DFT results

At the TASK on r2SCAN geometries level, InAlP2 (P-4m2) with Si replacing 1.56% of the P atoms, i.e. 3.4×10²⁰ Si atoms per cm³ (ordered alloy, periodic dopants in charge state q = 0, undoped lattice parameters from r2SCAN, w/o SOC) (remark: not checked against measurements) shows a projection of the CBM state onto Si of 0.3 % and a conduction band edge spin splitting (minority minus majority) of 0.007 eV.